DFT results

We ran r²SCAN+rVV10 on the reaction O-H* + ZnEt2 → O-ZnEt* + C2H6 (first ligand exchange) on hydroxylated monoclinic ZrO2 (001) with a bridging OH density of 7.5 nm⁻² (lateral cell size 1.07 nm²) and found that its length of the new Zn-O bond in the product is 2.00 Å.